Computed values

When Ru-site Ti in the Σ5 (310)/[001] symmetric tilt GB of RuAl with the CsCl structure (with 1.18 solute atoms per square nanometre) is calculated with DFT-PBEsol (remark: not checked against measurements), the minimum E_seg with respect to an equivalent bulk RuAl site (negative if bound) is -1.55 eV. We ran LDA on r²SCAN+rVV10 geometries on a shorted capacitor of polar (Pca21) HfO2 (001) between Ta(110) electrodes (8 cation planes thick, bcc Ta strained to fit the film, abrupt single-domain model, polarization counted from cubic fluorite) (remark: not checked against measurements) and found that its E_⊥ in the film (normal to the film plane, negative if opposing P) is 2.6 MV/cm. We ran DLPNO-CCSD(T)/CBS//B3LYP-D4 plus ωB97M-V/SMD solvation on the aqueous cleavage of the Si-N bond of Si(OH)3-NH2 (a cluster model of silicon nitride) by acid hydrolysis with H3O⁺ (2 further explicit waters, etchant at 1 mol/L, associative path) (remark: this method missed its lab check; ωB97M-V's Si-N barriers are far below those from measured etch rates) and found that its overall free-energy barrier ΔG‡ (25 °C, largest climb from the reactants or any earlier minimum) is 37.3 kJ mol⁻¹ and its common logarithm of the transition-state theory (TST) rate per bond per second in 1 molar etchant at 25 °C is 6.3. When gaseous TiF(OH) (name: fluoro(hydroxo)titanium) is calculated with binary-encounter-Bethe (BEB) theory on Hartree-Fock orbitals with an ωB97M-V threshold (remark: not checked against measurements; Hartree-Fock's electronic state may differ from DFT's), the electron-impact total ionization cross section (TICS) at 50 eV is 5.40 Å², the electron-impact total ionization cross section (TICS) at 70 eV is 6.03 Å², the electron-impact total ionization cross section (TICS) at 100 eV is 6.22 Å², the electron-impact total ionization cross section (TICS) at 200 eV is 5.45 Å², the electron-impact total ionization cross section (TICS) at 500 eV is 3.48 Å² and the electron-impact total ionization cross section (TICS) at 1000 eV is 2.19 Å². We ran ωB97M(2) with measured sublimation enthalpies and rev-vdW-DF2's formation energy of the solid on the reaction 3 Ni(CH2CHCH2)2(g) + SiH4(g) → Ni3Si(s) + 5 CH3CHCH2(g) + CH2CCH2(g) (remark: the same calculation in ωB97M-V missed its lab check) and found that its change in enthalpy on reaction, ΔH, at 298 K is -1.68 eV. We ran DFT-r2SCAN on near-interface trivalent germanium (two Ge back bonds, one O back bond), Al₂O₃ on Ge(001) (depth 0.2 Å in the Ge, lower (001) face against Al₂O₃, interface 2) (remark: one site in one model; one charge is only metastable; the same calculation in HSE06 failed its lab check on Si and SiC) and found that its Fermi energy relative to the Ge VBM at which charge states 0 and -1 are equally stable is -0.06 eV. When a free-standing (001) film of 6 cation layers cut from monoclinic (P21/c) ZrO2 (with 3 H2O taken up on each face per 27 Å² cell) is calculated with r²SCAN+rVV10 (remark: not checked against measurements), the surface stress σ_s parallel to the 5.13 Å side of the cell (+ tensile, − compressive) is -0.99 N/m, the surface stress perpendicular to the 5.13 Å cell edge (tensile positive) is -2.05 N/m and the surface shear stress magnitude along the 5.13 Å cell vector is 0.72 N/m. We ran CCSD(T)//ωB97X-D3(BJ) on the gas-phase dissociative ionization e⁻ + SiCpCl → SiCp + Cl⁺ + 2 e⁻ (remark: not checked against measurements) and found that its thermochemical threshold E_th(0 K) is 17.38 eV. We ran LAK + Landauer transport on a melt-quenched W₂B interlayer about 10 Å thick between bcc W(110) electrodes (small samples, N = 3, lowest-energy one taken, film stack named from the bottom layer upward, close-packed directions parallel) (remark: the same calculation in r2SCAN missed its lab check on sharp joins of pure metals; a learned potential made the glass; the film has reacted with the leads) and found that its AR is 3.32 fΩ m², its average electron reflection coefficient is 69.9 % and its area-normalized Landauer conductance is 0.2108 ×10¹⁵ S/m². We ran r²SCAN + spin-orbit coupling on AgAuZn2 (Fm-3m) (r2SCAN structure) and found that its average Fermi velocity is 14.6 ×10⁵ m/s. We ran r²SCAN+rVV10 on Gd-for-Hf substitution at the (010)-plane 180° ferroelectric domain wall in o-phase (Pca2_1) HfO₂ (unflipped tetragonal distortion, zero polar-layer shift across the wall, q = -1, defect at x = 0, y = 0, z = 0 of the nonpolar parent cell, areal density 1/(53 Å²) on the wall) (remark: not checked against measurements; uncorrected for its images' field, which can attract the wall) and found that its binding energy between defect and domain wall, E_b > 0 for attraction is 0.066 eV and its absolute domain-to-domain energy difference of the defect is 0.001 eV. When a Cl atom (bonded to Zr, and to Si of the surface; one of 3 alike) of intact adsorbed ZrCl4 on adsorbate-free β-Si₃N₄(0001) (0.67 nm⁻² coverage) is calculated with HSE06 ΔSCF on r²SCAN+rVV10 geometries (remark: not checked against measurements; the surface is metastable, as it has a lower form), the Cl 2p3/2 binding energy minus that of Cl bonded to Zr in gaseous ZrCl₄ is -0.66 eV. We ran transition-state theory on CCSD(T)//PBE0-D3(BJ) on the gas-phase reaction ZnMe(NHEt) → ZnHMe + HN=CHMe (remark: not checked against measurements) and found that its log10 of the high-pressure-limit rate constant in s⁻¹ at 200 °C is -5.6, its log10 of the high-pressure-limit rate constant in s⁻¹ at 300 °C is -2.3 and its log10 of the high-pressure-limit rate constant in s⁻¹ at 400 °C is 0.0. We ran DFT-r2SCAN on oxygen vacancy in 1:3:6 amorphous In-Ga-Zn oxide (In:Ga:Zn cation ratio) (site-averaged value) (remark: a learned potential made the glass; not checked against measurements) and found that its lowest single-hop vacancy migration barrier, charge +2 is 0.68 eV. We ran PBEsol ΔSCF on r²SCAN geometries on a Hf atom (bonded to 5 O at 2.06 to 2.27 Å and 2 W at 3.37 to 3.47 Å; 2.0 Å into the orthorhombic Hf0.5Zr0.5O2 from the electrode's outer plane that the polarization points towards) in a stack of orthorhombic Hf0.5Zr0.5O2 between W(001) electrodes (remark: atoms' shifts narrowly missed their lab check; one small model of the interface; a final state screened by an electron from the metal, up to 1 eV under the poorly screened one; the oxide's binding energies are probably too high) and found that its Hf 4f BE shift vs. HfF₄(g) (solid from E_F, gas from E_vac) is -9.42 eV. We ran PBEsol on HSE06 geometries on the Co_Si defect in 4H-carborundum (4H polytype, charge -2, spin 3/2, on the hexagonal site of Si, about C3v symmetry, nucleus: C with 4 Si at 1.87 to 1.90 Å, 4.77 Å from the atom with the most spin, mean of 9 alike) and found that its isotropic HFCC for ¹³C is 3.74 MHz, its ¹³C anisotropic hyperfine parameter b (A∥ = a + 2b) is 0.62 MHz and its ∫(ρ↑ − ρ↓) dV over the atom's Voronoi cell is 0.015 electrons.